Simulation summary

Compound	Case	Theory	Remark	Passivation reaction energy (negative if exothermic) exchanging atoms with hcp Zn and α-Ga (Fermi level at mid-gap of Al0.25Ga0.75N) [eV]
Ga DB (3 N back-bonds) with Zn on the Ga site, Si₃N₄ on polar Al₀.₂₅Ga₀.₇₅N, near-interface	0.6 Å deep in Al₀.₂₅Ga₀.₇₅N, measured from interface 1, its cation face (0001) adjoining Si₃N₄	hybrid DFT (HSE06)	one site in one model; a hybrid's energy for a metal is a doubtful reference; not checked against measurements	0.49